Computed values

| Crystal | Symmetry | Case | Method | Interatomic distance d_O–C from the defect O, averaged over 2 adjacent C atoms [Å] | Interatomic distance d_N–C from the defect N, averaged over 3 adjacent C atoms [Å] |
|---|---|---|---|---|---|
| C (carbon) | Fd-3m, no. 227 | O-N pair (O$_{\mathrm{C}}$–N$_{\mathrm{C}}$), charge -1, Cs symmetry | HSE06 at r2SCAN's lattice | 1.363 | 1.444 |